Calculated properties

formula	case	theory	remark	result
baddeleyite-type hafnium oxide	nearest-neighbor Ta_Hf–Zr_Hf pair, charge +1, atom: Ta with 7 O at 1.94 to 2.21 Å, part of the defect	PBEsol ΔSCF on r2SCAN geometries	such values missed their lab check, which had only other elements; the frozen core may make Ta's shifts 10 to 20% too large	Ta 4f core-level binding energy shift relative to substitutional Ta on the Hf site in charge state +1 -0.02 eV
single Zr atom on freestanding monolayer 1H-MoSe2 with one Mo and three adjacent Se atoms removed from the upper face	landing site when arriving from above	r2SCAN+rVV10	-	atoms-in-molecules (AIM) charge on Zr 1.57 e; Hirshfeld atomic spin moment, Zr 0.00 Bohr magnetons; net spin moment 0.0 Bohr magnetons; nearest-neighbour Zr–Se distance 2.61 Å; nearest-neighbour Zr–Mo distance 2.88 Å